DFT results

crystal  space group  theory  net magnetization [μB/atom]
Ba2HfO4  I4/mmm, #139  r2SCAN  0.00
LaPaO4  R-3m  HSE06  0.00
TiSe5  Cmcm  r2SCAN+D4  0.00
CuIn7Se10  P1, #1  r2SCAN  0.00